First-principles data

tetragonal TlHgI [P4/nmm] was studied in r2SCAN+rVV10 shifted to the HSE06 gap, where its calculated E_onset − E_g equals 1.55 eV, its photon energy hν at the 10 per micron onset of direct absorption equals 2.31 eV, its α_direct at λ = 589 nm equals 3.3 per μm and its ideal solar cell efficiency for a 0.5 μm thick absorber with direct absorption only equals 2.5 %.

tetragonal KIn4I5 [I4/m] was studied in r2SCAN+rVV10 shifted to the HSE06 gap, where its calculated E_onset − E_g equals 0.02 eV, its photon energy hν at the 10 per micron onset of direct absorption equals 2.75 eV, its α_direct at λ = 589 nm equals 1.4 per μm and its ideal solar cell efficiency for a 0.5 μm thick absorber with direct absorption only equals 20.3 %.

Within r2SCAN shifted to the HSE06 gap, Na6RuF12 [P-1] is found to have a calculated E_onset − E_g of 0.03 eV, a photon energy hν at the 10 per micron onset of direct absorption of 2.56 eV, an α_direct at λ = 589 nm of 0.00 per μm and an ideal solar cell efficiency for a 0.5 μm thick absorber with direct absorption only of 12.3 %.

Within r2SCAN shifted to the HSE06 gap + SOC, rhombohedral La3BiS6 [R-3] is found to have a calculated E_onset − E_g of 0.19 eV, a photon energy hν at the 10 per micron onset of direct absorption of 2.93 eV, an α_direct at λ = 589 nm of 0.00 per μm and an ideal solar cell efficiency for a 0.5 μm thick absorber with direct absorption only of 9.5 %.